DFT results

## gas-phase reaction ZnCl(hfac) → ZnCl + hfac, hfac: hexafluoroacetylacetonato
PBE0-D3(BJ) results
remark: not checked against measurements
enthalpy of bond dissociation at 298 K: 404.2 kJ mol⁻¹
ΔrS(298 K, 1 bar): 191 J/(mol K)

## the gas-phase reaction Mo(NMe2)4 → Mo(NMe2)3 + NMe2
PBE0-D3(BJ) results
remark: not checked against measurements
enthalpy of bond dissociation at 298 K: 272.7 kJ mol⁻¹
ΔrS(298 K, 1 bar): 219 J/(mol K)

## gas-phase reaction InH2(NEtMe) → InH(NEtMe) + H
ωB97M-V//PBE0-D3(BJ) results
remark: not checked against measurements
enthalpy of bond dissociation at 298 K: 304.6 kJ mol⁻¹
ΔG (298 K, 1 bar): 269 kJ mol⁻¹
ΔG (500 K, 1 bar): 245 kJ mol⁻¹
ΔG (700 K, 1 bar): 220 kJ mol⁻¹

## gas-phase reaction VCl3(hmds) → VCl3 + hmds, hmds: bis(trimethylsilyl)amido
ωB97M-V//PBE0-D3(BJ) results
remark: not checked against measurements
enthalpy of bond dissociation at 298 K: 293.9 kJ mol⁻¹
ΔG (298 K, 1 bar): 229 kJ mol⁻¹
ΔG (500 K, 1 bar): 184 kJ mol⁻¹
ΔG (700 K, 1 bar): 141 kJ mol⁻¹

## gas-phase reaction Zr(NMe2)4 → Zr(NMe2)3 + NMe2
ωB97M(2)//PBE0-D3(BJ) results
remark: not checked against measurements
enthalpy of bond dissociation at 298 K: 370.3 kJ mol⁻¹

## gas-phase reaction Ni(Me-amd)2 → Ni(Me-amd) + Me-amd, Me-amd: N,N'-dimethylacetamidinato
r2SCAN-D4//PBE0-D3(BJ) results
remark: not checked against measurements
enthalpy of bond dissociation at 298 K: 368.8 kJ mol⁻¹

## gas-phase reaction CoCl2(OH2) → CoCl2 + H2O
PBE0-D3(BJ) results
remark: this method missed its lab check
enthalpy of bond dissociation at 298 K: 64.8 kJ mol⁻¹
ΔrS(298 K, 1 bar): 107 J/(mol K)

## gas-phase reaction HfCl(NH2)3 → HfCl(NH2)2 + NH2
ωB97M(2)//PBE0-D3(BJ) results
remark: not checked against measurements
enthalpy of bond dissociation at 298 K: 447.8 kJ mol⁻¹

## gas-phase reaction Ru(allyl)2(cod) → Ru(allyl)2 + cod, cod: 1,5-cyclooctadiene
ωB97M-V//PBE0-D3(BJ) results
remark: not checked against measurements; unsure, as CCSD(T) disagrees; a ground state's spin is unsure
enthalpy of bond dissociation at 298 K: 230.5 kJ mol⁻¹
ΔG (298 K, 1 bar): 160 kJ mol⁻¹
ΔG (500 K, 1 bar): 114 kJ mol⁻¹
ΔG (700 K, 1 bar): 68 kJ mol⁻¹

## the gas-phase reaction InH3(PH3) → InH3 + PH3
CCSD(T)//PBE0-D3(BJ) results
enthalpy of bond dissociation at 298 K: 39.0 kJ mol⁻¹

## gas-phase reaction Se(NH2)2 → Se(NH2) + NH2
ωB97M(2)//PBE0-D3(BJ) results
remark: not checked against measurements
enthalpy of bond dissociation at 298 K: 238.7 kJ mol⁻¹

## gas-phase reaction Ni(mmp)2 → Ni(mmp) + mmp, mmp: 1-methoxy-2-methyl-2-propoxo
ωB97M(2)//PBE0-D3(BJ) results
remark: not checked against measurements
enthalpy of bond dissociation at 298 K: 401.8 kJ mol⁻¹

## the gas-phase reaction CuCp(PF3) → CuCp + PF3
ωB97M-V//PBE0-D3(BJ) results
remark: this method missed its lab check; unsure, as CCSD(T) disagrees
enthalpy of bond dissociation at 298 K: 168.6 kJ mol⁻¹
ΔG (298 K, 1 bar): 117 kJ mol⁻¹
ΔG (500 K, 1 bar): 79 kJ mol⁻¹
ΔG (700 K, 1 bar): 42 kJ mol⁻¹

## gas-phase reaction WOCl4(PH3) → WOCl4 + PH3
CCSD(T)//PBE0-D3(BJ) results
enthalpy of bond dissociation at 298 K: 43.4 kJ mol⁻¹

## gas-phase reaction GaH(NMe2)2 → GaH(NMe2) + NMe2
ωB97M(2)//PBE0-D3(BJ) results
remark: not checked against measurements
enthalpy of bond dissociation at 298 K: 320.7 kJ mol⁻¹

## gas-phase reaction SiCl3(OH) → SiCl2(OH) + Cl
PBE0-D3(BJ) results
enthalpy of bond dissociation at 298 K: 456.0 kJ mol⁻¹
ΔrS(298 K, 1 bar): 147 J/(mol K)

## gas-phase reaction NH2I → NHI + H
CCSD(T)//PBE0-D3(BJ) results
remark: not checked against measurements
enthalpy of bond dissociation at 298 K: 396.4 kJ mol⁻¹

## gas-phase reaction PCl2(NMe2) → PCl2 + NMe2
ωB97M-V//PBE0-D3(BJ) results
remark: not checked against measurements
enthalpy of bond dissociation at 298 K: 306.2 kJ mol⁻¹
ΔG (298 K, 1 bar): 252 kJ mol⁻¹
ΔG (500 K, 1 bar): 215 kJ mol⁻¹
ΔG (700 K, 1 bar): 178 kJ mol⁻¹

## gas-phase reaction GaH → Ga + H
r2SCAN-D4//PBE0-D3(BJ) results
remark: not checked against measurements
enthalpy of bond dissociation at 298 K: 268.2 kJ mol⁻¹

## gas-phase reaction Co(dmae)3 → Co(dmae)2 + dmae, dmae: 2-dimethylaminoethoxo
ωB97M(2)//PBE0-D3(BJ) results
remark: not checked against measurements; a ground state's spin is unsure
enthalpy of bond dissociation at 298 K: 159.1 kJ mol⁻¹

## gas-phase reaction Cu(hfac)(CNMe) → Cu(hfac) + CNMe, CNMe: methyl isocyanide, hfac: hexafluoroacetylacetonato
ωB97M-V//PBE0-D3(BJ) results
remark: this method missed its lab check
enthalpy of bond dissociation at 298 K: 176.7 kJ mol⁻¹
ΔG (298 K, 1 bar): 138 kJ mol⁻¹
ΔG (500 K, 1 bar): 109 kJ mol⁻¹
ΔG (700 K, 1 bar): 81 kJ mol⁻¹

## gas-phase reaction GeF3Cl → GeF2Cl + F
r2SCAN-D4//PBE0-D3(BJ) results
enthalpy of bond dissociation at 298 K: 500.9 kJ mol⁻¹

## gas-phase reaction GeMe3(SH) → GeMe3 + SH
ωB97M-V//PBE0-D3(BJ) results
remark: not checked against measurements
enthalpy of bond dissociation at 298 K: 348.4 kJ mol⁻¹
ΔG (298 K, 1 bar): 305 kJ mol⁻¹
ΔG (500 K, 1 bar): 275 kJ mol⁻¹
ΔG (700 K, 1 bar): 246 kJ mol⁻¹

## gas-phase reaction Li(acnac) → Li + acnac, acnac: 4-methylamino-3-penten-2-onato
CCSD(T)//PBE0-D3(BJ) results
remark: not checked against measurements
enthalpy of bond dissociation at 298 K: 435.7 kJ mol⁻¹